formula	symmetry	method	result
CaMg7SeSTe6	Pm	r2SCAN	directional harmonic mean hole mass ⟨1/m$_h$*⟩⁻¹ 1.313 m_e; maximum zone-centre vibrational frequency of the computational cell 317.5 1/cm
scheelite strontium tungstate	I4$_1$/a, #88	LDA	cell volume per atom 13.9 Å3/atom